Computed values

WMo2 in P-3m1, No. 164, +2.4% uniaxial strain parallel to [0001] by r2SCAN (remark: without LO-TO splitting) => top zone-centre optical mode 243 cm-1
YLuAl2O6 in I-42m, No. 121, pressure: 15 GPa by r2SCAN (remark: without LO-TO splitting) => top zone-centre optical mode 875 cm-1
BaMgF2Cl2 in R-3m, No. 166 by PET-MAD-S 1.6 (machine-learned potential) (remark: without LO-TO splitting) => top zone-centre optical mode 344 cm-1
rock salt ZrC in Fm-3m, No. 225 by PBE (remark: without LO-TO splitting) => top zone-centre optical mode 421 cm-1 [experiment: zone-centre TO phonon = 13 THz (zone-centre optical mode, TO and LO not distinguished)]